First-principles data

With transition-state theory on optB88-vdW//r2SCAN+rVV10 (no better than guessing on published processes), we obtain for the initial uptake of bis(ethylcyclopentadienyl)ruthenium after the inhibitor acetylacetone (enol) (100 Pa; a full layer wherever it stays) on clean Cu(111) vs. methylated amorphous SiO2 as a proxy for SiOCH, with Si-CH3 and OH densities of 2.8 and 1.4 nm⁻² (p_precursor = 10 Pa) (remark: r2SCAN+rVV10 missed its lab check on sticking probabilities; first steps on ideal surfaces, not a film's selectivity; one patch of a glass that a learned potential made; the limits are for a further step that takes 1 s or no time; the slab may have a lower form; this approach missed its lab check on selectivity; uptake on Cu(111) may be too high; uptake on SiOCH may be too high) a lower limit of log10 of the uptake rate on Cu(111) over that on SiOCH (150 °C) of 9.4, a lower limit of log10 of the uptake rate on Cu(111) over that on SiOCH (250 °C) of 9.8, a lower limit of log10 of the uptake rate on Cu(111) over that on SiOCH (350 °C) of 7.6, a upper limit of log10 of the uptake rate on Cu(111) over that on SiOCH (150 °C) of 18.1, a upper limit of log10 of the uptake rate on Cu(111) over that on SiOCH (250 °C) of 13.2 and a upper limit of log10 of the uptake rate on Cu(111) over that on SiOCH (350 °C) of 10.4.